According to PW91, Ga2AlN3 (P3m1) (at 12 GPa) has a hole mass (harmonic mean over directions) of 0.657 m_e. According to PBEsol, PdNi (P-6m2) ((10-10) in-plane biaxial strain of +1.5%) has a lattice constant c of 4.237 Å, a density of 10.56 g/cm³, a mean distance to the nearest neighbour of 2.613 Å, a shortest distance from Pd to its first shell of neighbours of 2.613 Å, a longest distance from Pd to its first shell of neighbours of 2.700 Å and a strain normal to the (10-10) plane of -1.535 %.